Calculations on CsCNS (space group Pnma) with DFT-PBEsol yield a maximum first-shell Cs–neighbour separation r_max of 3.352 angstrom.
With DFT-PBEsol, we obtain for Cs2Sn2Br3I3 (space group Cmmm) (under uniaxial strain of -1% in the [100] direction) a maximum first-shell Cs–neighbour separation r_max of 4.900 angstrom and a mean strain normal to the load axis of 0.120 %.
Calculations on Cs2HgCl4 (space group P21) (+1.6% biaxial strain in the (010) plane) with DFT-PBEsol yield a maximum first-shell Cs–neighbour separation r_max of 4.340 angstrom and a perpendicular strain ε⊥ along the (010) normal of -1.018 %.
With DFT-PBE, we obtain for Cs2Sn4Cl5Br5 (space group Cm) (under uniaxial strain of -1.2% in the [100] direction) a maximum first-shell Cs–neighbour separation r_max of 3.981 angstrom and a mean strain normal to the load axis of 0.215 %.
Calculations on Cs2PNO6 (space group Pm) (+1% biaxial strain in the (100) plane) with DFT-PBEsol yield a maximum first-shell Cs–neighbour separation r_max of 3.675 angstrom and a perpendicular strain ε⊥ along the (100) normal of -1.229 %.
With DFT-PBE, we obtain for Cs4HFBr2 (space group Cmmm) (-3.6% biaxial strain in the (010) plane) a maximum first-shell Cs–neighbour separation r_max of 3.045 angstrom and a perpendicular strain ε⊥ along the (010) normal of 3.209 %.
With DFT (LDA), we obtain for Cs2PbZnBr6 (space group Pmm2) (pressurized to 3 GPa) a maximum first-shell Cs–neighbour separation r_max of 3.999 angstrom and a volume strain εV of -9.493 %.
Calculations on Cs2PbO3 (space group Cmc21) (pressurized to 4 GPa) with DFT-PBEsol yield a maximum first-shell Cs–neighbour separation r_max of 3.254 angstrom and a volume strain εV of -7.688 %.
Calculations on CsO (space group Immm) (pressurized to 2 GPa) with DFT-PBE yield a maximum first-shell Cs–neighbour separation r_max of 3.076 angstrom and a volume strain εV of -7.693 %.
With DFT (r2SCAN), we obtain for CsCu2Cl3 (space group Cmcm) (+1.5% biaxial strain in the (001) plane) a maximum first-shell Cs–neighbour separation r_max of 3.620 angstrom and a perpendicular strain ε⊥ along the (001) normal of -1.206 %.
With DFT-PBE, we obtain for CsCu2Br3 (space group Cmcm) (-3.6% biaxial strain in the (001) plane) a maximum first-shell Cs–neighbour separation r_max of 3.817 angstrom and a perpendicular strain ε⊥ along the (001) normal of 3.387 %.
Calculations on Cs2ZnS2 (space group Ibam) (+3% biaxial strain in the (001) plane) with DFT (LDA) yield a maximum first-shell Cs–neighbour separation r_max of 3.949 angstrom and a perpendicular strain ε⊥ along the (001) normal of -1.227 %.
Calculations on Cs2Ni3P2I2 (space group Fmm2) (pressurized to 0.5 GPa) with DFT-PBEsol yield a maximum first-shell Cs–neighbour separation r_max of 3.814 angstrom and a volume strain εV of -3.469 %.
Calculations on CsAlSeTe (space group Fmmm) (under uniaxial strain of +1.5% in the [010] direction) with DFT-PBE yield a maximum first-shell Cs–neighbour separation r_max of 3.897 angstrom and a mean strain normal to the load axis of -0.339 %.
Calculations on CsLuTi2O6 (space group Amm2) (at 6 GPa) with DFT (r2SCAN) yield a maximum first-shell Cs–neighbour separation r_max of 3.031 angstrom and a volume strain εV of -5.215 %.
With DFT-PBEsol, we obtain for CsSrCl3 (space group Cm) (-1.5% uniaxial strain along [100]) (remark: doubtful) a maximum first-shell Cs–neighbour separation r_max of 4.303 angstrom.
With DFT-PBEsol, we obtain for CsAuBr2Cl (space group Cm) (under biaxial strain of -1% in the (100) plane) a maximum first-shell Cs–neighbour separation r_max of 3.915 angstrom and a perpendicular strain ε⊥ along the (100) normal of 1.030 %.
With DFT-PBE, we obtain for CsSrBr3 (space group Pnma) (+1% biaxial strain in the (001) plane) a maximum first-shell Cs–neighbour separation r_max of 4.141 angstrom and a perpendicular strain ε⊥ along the (001) normal of -1.160 %.
With DFT-PBE, we obtain for CsH2AsO4 (space group P21/m) (under uniaxial strain of -0.5% in the [100] direction) a maximum first-shell Cs–neighbour separation r_max of 3.765 angstrom and a mean strain normal to the load axis of 0.102 %.
Calculations on Cs2LiVS4 (space group Fddd) (+2.4% uniaxial strain along [010]) with DFT-PBEsol yield a maximum first-shell Cs–neighbour separation r_max of 3.851 angstrom and a mean strain normal to the load axis of -0.629 %.
With DFT-PBEsol, we obtain for CsGeI2Br (space group Pmmm) (under biaxial strain of +2% in the (001) plane) a maximum first-shell Cs–neighbour separation r_max of 4.810 angstrom and a perpendicular strain ε⊥ along the (001) normal of -1.200 %.
With DFT-PBEsol, we obtain for Cs2Pb2Br3I3 (space group Pmmm) (pressurized to 2 GPa) a maximum first-shell Cs–neighbour separation r_max of 4.326 angstrom and a volume strain εV of -8.209 %.
Calculations on CsSnBr2I (space group Amm2) (under uniaxial strain of -2% in the [001] direction) with DFT-PBEsol yield a maximum first-shell Cs–neighbour separation r_max of 4.225 angstrom and a mean strain normal to the load axis of 0.676 %.
With DFT (r2SCAN), we obtain for CsCu2I3 (space group Cmcm) (under biaxial strain of +1.5% in the (010) plane) a maximum first-shell Cs–neighbour separation r_max of 4.124 angstrom.